Calculated properties

hydroxylated α-Al2O3(0001) (15.3 bridging OH/nm²), C atom (in C8H8O2Ru; bonded to H, 2 C and Ru; C-C 1.43 to 1.52 Å, C-Ru 2.25 Å; one of 2 alike) of the adsorbed product of the step Ru(chd)(CO)3 → Ru(chd)(CO)2* + CO (chd = 1,3-cyclohexadiene), adsorption density 0.73 nm⁻²
functional: HSE06 ΔSCF on r2SCAN+rVV10 geometries
remark: not checked against measurements; the product may have lower forms
core-level C 1s binding-energy shift (relative to C bonded to H, 2 C and Ru in gaseous Ru(chd)(CO)3, 1.43, 1.51 and 2.22 Å from its heavy neighbours): -1.62 eV

IrSi (space group Pnma, no. 62), Si excess of 0.2 at.%
functional: r2SCAN + dilute-defect thermodynamics
remark: this method missed its lab check on diffusion in compounds; the perfect crystal would probably distort at 0 K; a lower path may exist; the crystal distorts easily, so it may depend on the cell; may not be converged with the cell's size
Ea,eff for V_Ir-mediated diffusion along [001] at 300 °C (formation + migration): 3.24 eV
Ea,eff for V_Si-mediated diffusion along [001] at 300 °C (formation + migration): 5.09 eV
Ea = E_f + Em for diffusion along [001] mediated by Ir antisite-vacancy pairs at 300 °C, effective value: 9.88 eV
Ea = E_f + Em for diffusion along [001] mediated by Si antisite-vacancy pairs at 300 °C, effective value: 3.29 eV
effective diffusion activation energy parallel to c at 300 °C, divacancy mechanism, including formation and migration terms: 5.15 eV
c-axis effective activation energy for diffusion mediated by Ir interstitials at 300 °C, E_f + Em: 5.81 eV

β-Si3N4(10-10) slab with 6.8 HCl adsorbed per nm² of its initially bare face, removal of one surface atom as SiCl4(g), simulation cell with a 1.32 nm² cross-section parallel to the surface
functional: rev-vdW-DF2//r2SCAN+rVV10
remark: not checked against measurements; a rebuilt layer, which a real surface needn't reach; an upper bound
ΔE_rem (minimum over sites found, any ligands supplied by the surface): 3.07 eV

amorphous In-Ga-Zn oxide (In:Ga:Zn = 2:1:2), In atom (neighbours O at 2.09, 2.17, 2.18, 2.21, 2.34 and 2.54 Å; nearest metal Zn at 3.07 Å; 3.59 Å from the defect) at an O vacancy (charge +2; the missing O was bonded to 2 In and 2 Zn; nearest metals In at 2.4 Å, Zn at 2.7 Å, In at 2.8 Å, Zn at 3.2 Å and In at 3.6 Å)
functional: r2SCAN
remark: not checked against measurements; a learned potential made the glass; includes a lasting rearrangement of the glass; without the cell's charged background, about 0.2 eV higher per unit of positive charge; with the core hole its sign may differ
initial-state In 1s core-level binding energy shift relative to the In average in the defect-free film: 0.41 eV
initial-state In 1s core-level binding energy shift relative to the same atom in the defect-free structure: 0.42 eV

cassiterite (O2Sn), Li_i, using elemental reference phases for the atomic chemical potentials
functional: HSE06
remark: a lower state may be missing; not checked against measurements
formation energy with the Fermi level at midgap: -2.92 eV
stable charge state q at midgap EF: 1 e
E_f(q = +1, EF = E_VBM): -4.35 eV

interstitial O in amorphous InGaZnO4, at a site where it rests at charge 0 as a peroxide ion, with O bonded to Zn at 1.94 Å, In at 2.19 Å, and O bonded to In at 2.16 Å, In at 2.20 Å, In at 2.30 Å, Fermi level at the conduction band minimum, against ½O2
functional: HSE06
remark: a learned potential made the glass; not checked against measurements, and a related check on crystals missed; a single hole may be bound too weakly; one site in one model
formation energy of the defect in the -1 charge state: 0.31 eV

Si(100)-(2×1), with one H on each dimer atom, etch step (*Si)2(*SiH)SiI + HI(g) → (*Si)2SiI2 + *SiH2 (HI breaking the Si-Si dimer bond), 1.18 nm² cell
functional: r2SCAN+rVV10
Δμ per cell along the outward normal (final minus initial surface, any gaseous product removed): 0.07 e Å

clean Mo(110) compared with amorphous SiO2 with an OH density of 4.1 nm⁻², initial uptake of tricarbonyl(trimethylenemethane)ruthenium after the inhibitor acetylacetone (enol) (100 Pa; a full layer wherever it stays), 10 Pa precursor partial pressure
functional: transition-state theory on optB88-vdW//r2SCAN+rVV10 (no better than guessing on published processes)
remark: r2SCAN+rVV10 missed its lab check on sticking probabilities; first steps on ideal surfaces, not a film's selectivity; one patch of a glass that a learned potential made; the reference surface relaxed to a lower form; the slab has a lower form; this approach missed its lab check on selectivity; uptake on Mo(110) may be too high
decadic logarithm of the uptake rate ratio r(Mo(110))/r(SiO2) at 150 °C: -27.5

hydroxylated m-HfO2(-111) with terminal and bridging OH coverages of 2.3 and 2.3 nm⁻², surface Hf atom (bonded to 6 O, and to F of the adsorbate; 1.9 Å below the adsorbate-free surface's top heavy atom) beside intact adsorbed HF, adsorption density 0.76 nm⁻²
functional: r2SCAN on r2SCAN+rVV10 geometries
remark: at best metastable, as a reacted form is lower
initial-state Bader charge of Hf (no core hole): 2.65 e
Bader charge on core-ionised Hf, counting the hole's positive charge: 2.79 e

TiB2 (space group P6/mmm), interstitial Ru
functional: RPBE on r2SCAN geometries
remark: not checked against measurements; may not be converged with the cell's size
impurity formation energy of Ru with μ_Ru = E_bulk(Ru): 10.45 eV

the gas-phase dissociative electron attachment e⁻ + ZrCpF → ZrCp⁻ + F
functional: ωB97M-V//ωB97X-D3(BJ)
remark: not checked against measurements; spin-contaminated
thermochemical threshold at 0 K: 6.29 eV

gaseous ZrCl4(NHMe2), name: tetrachloro(dimethylamine)zirconium
functional: binary-encounter-Bethe (BEB) theory on Hartree-Fock orbitals with an ωB97M-V threshold
remark: not checked against measurements; Hartree-Fock's electronic state may differ from DFT's
Maxwellian electron-impact ionization rate coefficient at Te = 2 eV: 3.3e-16 m³/s
Maxwellian electron-impact ionization rate coefficient at Te = 3 eV: 3.5e-15 m³/s
Maxwellian electron-impact ionization rate coefficient at Te = 5 eV: 2.7e-14 m³/s
Maxwellian electron-impact ionization rate coefficient at Te = 10 eV: 1.5e-13 m³/s

polar o-HfO2 with 6.25% of the cations replaced by Si, single-domain (111) epitaxial film at -2% in-plane biaxial strain, single Hf30Si2O64 SQS, 1 ∥ long axis, 3 ∥ polarization defined relative to the fluorite phase
functional: r2SCAN
remark: not checked against measurements
effective d33 of a film clamped by its substrate, along the film normal: -11.09 pm/V

interstitial H in amorphous In-Ga-Zn oxide (In:Ga:Zn = 1:3:2), charge -1, with H bonded to In at 1.82 Å, and 2.70 Å from the nearest O
functional: r2SCAN
remark: a learned potential made the glass; this method's wavenumbers just missed their lab check
ω_max of H (harmonic): 1480 cm-1
Bader charge on H: -0.44 e

H2* → 2 H* on Si-terminated PtSi(011) (b < a < c setting)
functional: rev-vdW-DF2
remark: not checked against measurements
energy change of the surface reaction, each species adsorbed on its own: -1.23 eV

O vacancy with added NH near the interface of amorphous HfO2 on amorphous In2O3, 1.3 Å into the a-In2O3 from interface 1
functional: r2SCAN
remark: one site in one model; the passivant doesn't stay bonded at the defect; this method missed its lab check
nitrogen-hydrogen bond length, charge state +4: 1.019 Å
N-H stretch harmonic vibrational frequency in the +4 charge state: 3321 cm-1
anharmonic N–H stretching frequency, charge state +4: 3122 cm-1
harmonic vibrational frequency of the N-D stretch, charge +4: 2427 cm-1
anharmonic N-D stretching frequency, charge state +4: 2320 cm-1

dipolar dissociation (DD) channel e⁻ + GeF2Br2 → Br⁻ + [GeF2Br]⁺ + e⁻ (gas phase)
functional: PBE0-D3(BJ)//ωB97X-D3(BJ)
remark: not checked against measurements
thermochemical threshold at 0 K: 9.19 eV

methylated amorphous SiO2 with 2.8 × 10¹⁴ Si-CH3/cm² and 1.4 × 10¹⁴ OH/cm² (SiOCH model), reaction O-H* + Ru(EtCp)(dmpd) → O-Ru(EtCp)* + Hdmpd (Ru(EtCp)(dmpd) = (2,4-dimethylpentadienyl)(ethylcyclopentadienyl)ruthenium) at a full inhibitor layer of bis(dimethylamino)dimethylsilane (bound by SiMe2(NMe2)2 + H* → SiC4H12N* + C2H7N; 0.7 per nm²), at a gas pressure of 10 Pa, in a 1.45 nm² simulation cell
functional: transition-state theory on optB88-vdW//r2SCAN+rVV10
remark: not checked against measurements; from a constrained structure, not a true saddle; one patch of a glass that a learned potential made; the slab may have a lower form; the top may be a constrained point on the way into the layer; with estimated vibrations
lg(r_net / s⁻¹) per site, competing pathways excluded, T = 150 °C: -13.4
lg(r_net / s⁻¹) per site, competing pathways excluded, T = 250 °C: -10.4
lg(r_net / s⁻¹) per site, competing pathways excluded, T = 350 °C: -8.2

TiN(111), with a full layer of O in the places of the next N, and H on one O in three, C atom (in C5H9N2, which has no bond to the surface; bonded to H and 2 N) of reacted 1,3-dimethylimidazol-2-ylidene (turned into C5H9N2 (with H from the slab, with no bond to the surface)), coverage 1.08 per nm²
functional: PBEsol ΔSCF on r2SCAN+rVV10 geometries
remark: not checked against measurements; an idealized termination; other products may be lower; a charge-transfer final state, so the main line may lie higher
core-level C 1s binding-energy shift (relative to C bonded to 2 N in gaseous IMe, after adding the adsorbate-free surface's work function): 0.32 eV

gaseous Fe(guan)3, guan: N,N'-diisopropyl-2-dimethylamidoguanidinato
functional: PBE0-D3(BJ)
remark: a ground state's spin is unsure
Fe-L bond length (L bound through N): 2.121 Å
intrinsic atomic orbital charge on the central Fe: 1.71 e
q_Bader(Fe), central atom: 1.79 e

clean bixbyite In2O3(111), reaction In(OiPr)2* + iPrOH(g) → In(OiPr)3* + H* (on O) at a top In atom (originally bonded to 5 O), simulation cell with a 1.78 nm² cross-section parallel to the surface
functional: ωB97M-V//r2SCAN+rVV10
remark: not checked against measurements; a state may be metastable
reaction energy ΔE for taking up the ligand: -0.45 eV

bare Co(0001), ordered monolayer of the alcohol C8H18O (R-OH → RO* + ½ H2, R = octyl)
functional: rev-vdW-DF2
remark: this kind of calculation missed its lab check
grafting density σ with minimum energy per molecule (σ = 3.81, 4.76 or 5.44): 3.81 molecules/nm²

gaseous Hacnac, name: 4-methylamino-3-penten-2-one
functional: binary-encounter-Bethe (BEB) theory on Hartree-Fock orbitals with an ωB97M-V threshold
remark: not checked against measurements
Maxwellian electron-impact ionization rate coefficient at Te = 2 eV: 5.9e-16 m³/s
Maxwellian electron-impact ionization rate coefficient at Te = 3 eV: 3.7e-15 m³/s
Maxwellian electron-impact ionization rate coefficient at Te = 5 eV: 2.1e-14 m³/s
Maxwellian electron-impact ionization rate coefficient at Te = 10 eV: 1.1e-13 m³/s

B2 LiPd, r2SCAN lattice parameters and atomic positions
functional: r2SCAN + spin-orbit coupling
areal ballistic conductance for transport normal to the (001) plane: 0.698 ×10¹⁵ S/m²
areal ballistic conductance for transport normal to the (110) plane: 0.728 ×10¹⁵ S/m²
areal ballistic conductance for transport normal to the (111) plane: 0.772 ×10¹⁵ S/m²